Q: What does HSE06 give for rhombohedral MgPb3S2Se2 in R-3m (remark: doubtful: it includes the strain energy of another functional's geometry)?
A: The formation energy is -0.77 eV/atom.

Task: estimate the r2SCAN+rVV10 result for orthorhombic InAsS3 in Cmc21 (remark: doubtful: it includes the strain energy of another functional's geometry).
Answer: formation energy -0.48 eV/atom

Q: What does vdW-DF2 give for trigonal Mo3Se4Te2 in P-3m1?
A: The formation energy is -0.22 eV/atom.

Task: estimate the PBEsol result for Al6PAs2Sb3 in P3m1.
Answer: formation energy -0.23 eV/atom

Q: What does r2SCAN give for rhombohedral Ga3In2S2 in R-3m?
A: The formation energy is -0.05 eV/atom.

Q: What does HSE06 give for BeZnPb2P2As2 in P1?
A: The formation energy is -0.08 eV/atom.

Q: What does OFR2 give for In2B2P3As in P-4m2?
A: The formation energy is 0.01 eV/atom.

Task: estimate the HSE06 result for MgTi2Sn in P4/mmm (remark: doubtful: it includes the strain energy of another functional's geometry).
Answer: formation energy -0.19 eV/atom